[harmonic transition-state theory on rev-vdW-DF2] bond cleavage in CH3CH2OH* to yield CH2CH2OH* and H* on Ru(0001) with an acetylacetonate adlayer of 2.5 ligands nm⁻², 1.59 nm² cell, acac: acetylacetonate (remark: this method missed its lab check on clean surfaces' barriers; any barrier to entering the layer is left out): log10(s_r) at 300 °C, with s_r the reactive sticking coefficient without blocking by the layer = -3.2